## In4 S1 Se3 (R3m), 0.5 GPa
LDA results
theoretical band-gap energy: 0.31 eV